Computed values

When ordered In$_{0.6}$Ga$_{0.4}$P$_{0.8}$Sb$_{0.2}$ [Cm, #8] is calculated with HSE06, the computed band gap is 1.1 eV.
We ran LDA on the point defect Cd$_{\mathrm{In}}$ (site 3 of 3) in In$_{3}$N$_{2}$P [Cmc2$_{1}$, #36] (on 1 of 12 sublattice sites) (remark: doubtful: it includes the strain energy of another functional's geometry) and found that its substitution energy is 1.0 eV.
When the point defect Zn$_{\mathrm{Al}}$ in ordered Ga$_{0.75}$Al$_{0.25}$P$_{0.5}$As$_{0.5}$ [P-4m2, #115] (on 1 of 4 sublattice sites) is calculated with PBEsol, the substitution energy is 1.1 eV.
We ran r2SCAN on the point defect V$_{\mathrm{Mg}}$[0] in MgNbGa$_{2}$ [P4/mmm, #123] (32-site supercell) and found that its mean outward shift of the defect site's first shell of neighbours is -0.075 Å and its largest shift of a host atom is 0.108 Å.
When the (100) Sc$_{5}$SiTe$_{4}$ surface [I4/m, #87] (4.5 Å thick film) is calculated with r2SCAN, the density of states within about 0.2 eV of the Fermi level is 0.678 states/eV per atom.
We ran r2SCAN on the point defect Pd$_{\mathrm{Cu}}$ in BaCuSi [P-6m2, #187] (on 1 of 12 sublattice sites) and found that its lattice constant a is 4.161 Å, its lattice constant c is 5.037 Å, its mean distance from the doped site to its 3 nearest neighbours is 2.446 Å and its change in volume per atom is 0.266 %.
When the point defect Se$_{\mathrm{Te}}$[0] (next to 3 Hg and 1 Zn) in Hg$_{3}$Zn$_{3}$Se$_{2}$Te$_{4}$ [Cm, #8] (36-site supercell) is calculated with r2SCAN, the mean outward shift of the defect site's first shell of neighbours is -0.123 Å and the largest shift of a host atom is 0.173 Å.
When the (11-20) Al$_{2}$C surface [P-3m1, #164] (4.6 Å thick film) is calculated with r2SCAN, the mean distance to the nearest neighbour is 1.992 Å, the distance between the film's outermost nuclei is 3.092 Å and the shortest distance between two atoms is 1.974 Å.
We ran HSE06+D3 on Bi$_{4}$Sb$_{2}$Se$_{9}$ [C2/m, #12] and found that its density is 6.790 g/cm³, its mean distance to the nearest neighbour is 2.802 Å, its lattice constant a is 7.084 Å, its lattice constant b is 12.28 Å, its lattice constant c is 10.06 Å and its β of the conventional cell is 90.05 °.
We ran LDA on Hf4FeSi [P4/mcc] (remark: doubtful: it includes the strain energy of another functional's geometry) and found that its formation energy is -0.4 eV per atom.
We ran PBEsol on Hf$_{6}$B$_{3}$N$_{2}$ [C2/m, #12] and found that its volume is 14 Å³ per atom.
We ran PBEsol+DMFT on CrRh [P4/mmm, #123] and found that its largest lasting moment of a d shell in the paramagnet is 0.755 μB, its largest instantaneous moment of a d shell is 2.261 μB and its mass enhancement of the quasiparticles is 1.679.
When a neutral S vacancy in Cd3ZnSSe3 [Pm] (32-atom cell) is calculated with DD-r2SCANH, the computed widest gap near the Fermi level is 2.348 eV and the computed gap between filled and empty levels is 2.348 eV.
When Cr substituting for Mo (15-fold site) in Mo4Ni3 [Cmmm] (1 in 16) is calculated with HSE06 (remark: doubtful: the cells may be in different spin or electronic states, so their differences needn't come from the stated change), the density of states within about 0.4 eV of the Fermi level is 0.548 states/eV per atom.
We ran LDA on the (001) SrMgAu surface [Pnma, #62] (4.5 Å thick film) and found that its work function is 1.7 eV.
When a neutral Sc vacancy in Y5ScAl4 [P4/mmm] (40-atom cell, from the pure elements) is calculated with PBEsol, the formation energy is 1.6 eV.
We ran r2SCAN on the point defect Al$_{\mathrm{Ge}}$[0] in Co$_{2}$AlGe [Fm-3m, #225] (32-site supercell) and found that its density of states within about 0.4 eV of the Fermi level is 0.320 states/eV per atom, its spin polarisation near the Fermi level is 39.32 %, its net spin moment of the cell is 10.13 μB and its largest spin moment on one atom is 0.756 μB.
When the (001) AgAuTe surface [C2/m, #12] (22.2 Å thick film) is calculated with SCAN+rVV10 (remark: doubtful: it includes the strain energy of another functional's geometry), the surface energy is 0.5 J/m².
When the (110) Y$_{2}$ZnIn surface [Fm-3m, #225] (12.8 Å thick film) is calculated with WC (remark: doubtful), the density of states within about 0.2 eV of the Fermi level is 1.029 states/eV per atom.
When the point defect V$_{\mathrm{Hf}}$[0] (next to 3 S, 1 Se and 2 Te) in ordered HfS$_{1.25}$Se$_{0.5}$Te$_{0.25}$ [Cm, #8] (24-site supercell) is calculated with r2SCAN+D3(BJ) (remark: doubtful: the cell, or its vacuum, may be too small for this result), the mean outward shift of the defect site's first shell of neighbours is 0.149 Å and the largest shift of a host atom is 0.980 Å.
We ran PET-OMat-S (machine-learned potential) on Hf2V3Fe [P63/mmc] and found that its formation energy is -0.2 eV per atom.
When a thin film exposing the (001) face of Y$_{5}$InTe$_{4}$ (with a thickness of about 9 Å, orientation given in the ordered crystal's own axes) is calculated with PBEsol, the lattice constant a is 9.648 Å, the mean distance to the nearest neighbour is 2.967 Å and the height between the outermost atoms is 6.434 Å.
We ran r2SCAN on Mo substituting for Zr (site 3 of 3) in HfZr5N5 [P-1] (1 in 15) and found that its lattice constant a is 4.571 Å, its lattice constant b is 5.598 Å, its lattice constant c is 6.427 Å, its mean distance from the doped site to its 5 nearest neighbours is 2.288 Å and its change in volume per atom is -1.121 %.
We ran r2SCAN+D3(BJ) on the point defect V$_{\mathrm{Ti}}$[0] (site 2 of 2) in HfTi$_{2}$SiO$_{8}$ [Imm2, #44] (48-site supercell) and found that its net spin moment of the cell is 4 μB.
We ran r2SCAN+rVV10 on the (11-20) B$_{4}$PAs$_{2}$Sb surface [R3m, #160] (8.5 Å thick film) and found that its electron affinity is 4.7 eV.
When the point defect Lu$_{\mathrm{Sc}}$ (14-fold site) in Mg$_{5}$Sc$_{3}$ [Cmmm, #65] (on 1 of 12 sublattice sites) is calculated with HSE06, the substitution energy is 0.0 eV.
When the (010) Na$_{2}$PtS$_{2}$ surface [Immm, #71] (9.9 Å thick film) is calculated with HSEsol, the computed smallest direct gap is 1.396 eV.
We ran PBEsol+DMFT on ScNi2P2 [I4/mmm] and found that its largest lasting moment of a d shell in the paramagnet is 0.000 μB, its largest instantaneous moment of a d shell is 0.953 μB and its mass enhancement of the quasiparticles is 1.116.
We ran PBEsol on Ti$_{5}$Ni$_{7}$ [P-3m1, #164] and found that its volume is 13 Å³ per atom.
When Mn$_{3}$Al$_{3}$SiGe$_{2}$ [Fmm2, #42] is calculated with PBEsol, the bulk modulus is 170 GPa.
When the point defect Br$_{\mathrm{I}}$ in AgHgSI [P2$_{1}$2$_{1}$2$_{1}$, #19] (on 1 of 8 sublattice sites) is calculated with HSE06, the computed widest gap near the Fermi level is 2.561 eV and the computed gap between filled and empty levels is 2.561 eV.
We ran HSE06 on the (11-20) MgPb$_{2}$SSe$_{2}$ surface [P3m1, #156] (6.1 Å thick film) and found that its computed smallest direct gap is 1.539 eV.